Computed values

| Formula | Symmetry | Theory | Result | measured |
|---|---|---|---|---|
| Ba$_4$SSe$_3$ | Pm-3m, cubic | PBE+D3(BJ) | orientationally averaged effective hole mass (harmonic average) 0.425 m0 | - |
| zinc-blende gallium arsenide | F-43m, cubic | GW (G0W0 from PBE) | calculated electronic band gap 1.22 eV | band gap 1.4 eV (zincblende) |